Calculated properties

When the band of the torsion of OH bonded to Si (mixed with the bend of OH bonded to Hf; one mode per cell) at the reacting site after the step O-Hf(C5H5)(OH)2* + H2O → O-Hf(OH)3* + CpH (earlier: HfCp(NMe2)3 binds at O-H and loses NMe2 as HNMe2, then H2O replaces the grafted group's NMe2 with OH, releasing HNMe2 (twice)) on (101) surface of α-cristobalite SiO2 with 4.9 Q³ silanols/nm² (cell area 1.6 nm²) is calculated with r2SCAN+rVV10 (remark: the product may have lower forms), the weight of the assigned motion in the band is 64 %.
When the band of the skeletal bend at Hf bonded to six O (mixed with the skeletal bend at Mo bonded to Cl and five O; Mo-O stretch of O bonded to two Hf and Mo; one mode per cell) at the reacting site after the step O-H* + MoO2Cl2 → O-MoO2Cl* + HCl on hydroxylated (001) surface of monoclinic HfO2 with 7.6 bridging OH groups per nm² (cell area 1.1 nm²) is calculated with GGA-PBEsol (remark: not checked against measurements; the product may have lower forms; less sure, as it couples to atoms that were held; rough, from few k-points), the in-plane IR intensity per cell (x + y) is 540 km/mol.